formula & case & method & remark & result \\
\hline
amorphous SiO$_2$ with a surface OH density of 4.1 nm⁻² & band of the O-H stretch of hydrogen-bonded OH bonded to Si (the lower in wavenumber of 2 such; one mode per cell) at the reacting site before the step O-H* + SiH3(NiPr2) → O-SiH3* + HNiPr2, 1.5 nm² cell & r²SCAN+rVV10 & such values missed their lab check in r2SCAN+rVV10; one small patch, and a learned potential made the glass & harmonic normal-mode frequency 3516 1/cm; harmonic band position after H → D exchange 2565 1/cm \\
Si(001)-(2×1):H surface (termination intact outside the sites involved) & band of the antisymmetric Si-H stretch of SiH3 bonded to Ge (4 modes per cell) at the reacting site after the step Si2H6(g) → SiH3* + SiH3* (at the two atoms of one dimer (bare Ge and bare Ge)), 2.4 nm² cell & r²SCAN+rVV10 & the product may have lower forms & ω$_{harm}$ (intensity-weighted mean) 2217 1/cm; anharmonic vibrational frequency in the Morse approximation 2140 1/cm; harmonic band position after H → D exchange 1602 1/cm \\